Simulation summary

At the HSE06 hybrid DFT level, Sn2GeN4 in Imma (remark: doubtful: it includes the strain energy of another functional's geometry) shows a ΔH_mix relative to Ge3N4 (Fd-3m) and Sn3N4 (Fd-3m) of 58.15 meV/atom.
At the DFT-LDA level, SnGe2N4 in Fd-3m shows a ΔH_mix relative to Ge3N4 (Fd-3m) and Sn3N4 (Fd-3m) of 15.80 meV/atom.